Simulation summary

1. MgAg2Al [Fm-3m]: DFT-PBE lattice constant a 6.519 Å, ρ 6.401 g/cc, mean nearest-neighbour distance 2.823 Å, shortest interatomic contact 2.823 Å
2. NiCuSb2 [P-3m1], (10-10) surface, 14.0 Å film: AM05 surface energy 0.94 J m⁻²
3. Bi₄Sb₂Te₉, 2D slab: PBEsol+D3(BJ) E_vac − E_VBM 5.22 eV
4. FeB-type TiSi [Pnma, orthorhombic], (001) facet, 10.0 Å thick film: rev-vdW-DF2 density of states N(E) averaged over approximately EF ± 0.2 eV 0.860 states/eV per atom
5. LaNiBP [P4/nmm, tetragonal], (100) facet, 6.0 Å thick film: DFT (r2SCAN) WF 3.44 eV
6. zinc-blende CdS [F-43m], (110) surface, 12.6 Å film: MACE-MPA-0 (machine-learned potential) surface energy 0.32 J m⁻²
7. ordered MoS₀.₅Se₁.₅ [Cm, monoclinic], 2D slab, 3 monolayers: HSE06@PBE (remark: doubtful) electron affinity χ 3.43 eV
8. Ta₆CN₂ [P-31m, trigonal], neutral C on the N site (C_{N}), 27-site supercell: DFT (r2SCAN) density of states N(E) averaged over approximately EF ± 0.4 eV 0.307 states/eV per atom
9. LaCu2Sn2 [P4/nmm], (100) surface, 4.5 Å film: DFT (r2SCAN) (remark: doubtful) density of states N(E) averaged over approximately EF ± 0.2 eV 0.282 states/eV per atom
10. Sr2TiZrO6 [P4/mmm]: MACE-MPA-0 (machine-learned potential) ΔEf -3.31 eV/atom
11. delta-WN, (11-20) facet, 10.0 Å thick film: DFT-PBE WF 4.46 eV [measured: WN (phase not stated): work function 5 eV]
12. BSbO₄ [I4₁/amd, tetragonal]: DFT (LDA) calculated lowest direct bandgap 1.728 eV